First-principles data

r²SCAN+rVV10 run on ScIBr (No. 11) finished: depth of the monolayer valence band maximum below the vacuum level = 4.09 eV, monolayer EA = 3.65 eV, monolayer thickness between outermost atomic centers = 4.18 Å, bulk interlayer spacing = 7.28 Å, shortest distance between atoms in adjacent layers = 4.01 Å